DFT results

Substitutional technetium on the magnesium site in rock-salt MgO (charge 0, spin 1/2, about D4h symmetry, nucleus: Tc with 6 O at 2.15 to 2.21 Å, part of the defect and with the most spin) was studied in r2SCAN on HSE06 geometries (remark: not checked against measurements), where its quadrupole coupling eQVzz/h of ⁹⁹Tc equals 44.5 MHz.